DFT results

KAgCl3 (C2/c) was studied in r2SCAN meta-GGA, where its smallest separation between any silver atom and another atom equals 2.366 Å.